{"compound": "Ba2Si5N8", "space_group": "Pmn2_1, orthorhombic", "system": "silicon vacancy, position 2a, x/a = 0, y/b = 0.6, z/c = 0.47", "method": "r2SCAN with HSE06 band edges", "remark": "further charges may be stable", "zero phonon line (electron capture at charge -1) [eV]": 2.08, "relaxation energy (electron capture at charge -1) [eV]": 1.08, "mean phonon energy (electron capture at charge -1) [meV]": 93, "lower bound on the Huang Rhys factor (electron capture at charge -1)": 11.5, "classical barrier to nonradiative capture (electron capture at charge -1) [eV]": 0.24, "emission peak if radiative (electron capture at charge -1) [eV]": 1.01}
{"compound": "VW3(110) surface", "space_group": "Fm-3m, cubic", "system": "terminated by VW3 over VW3", "method": "DFT-r2SCAN", "tensile surface stress averaged over directions [N/m]": 4.3}
{"compound": "trirutile-type magnesium bismuthate", "method": "DFT-r2SCAN", "formation energy [eV per atom]": -1.4}
{"compound": "Ca3AlP3", "space_group": "Pnma, orthorhombic", "system": "lithium at the calcium position, 4c lattice site at (0.27, 0.25, 0.29) in reduced coordinates", "method": "r2SCAN with HSE06 band edges", "unpaired electrons (charge +1)": 0.00, "unpaired electrons (charge 0)": 1, "unpaired electrons (charge -1)": 0.00}